Computed values

[DFT (PBEsol)] Ca2MgS3 (P-3m1): volume = 20.6 Å³ per atom
[PBEsol+D4] CdMg2O4Zn (P3m1), -1.2% (0001) biaxial strain: volume = 12.6 Å³ per atom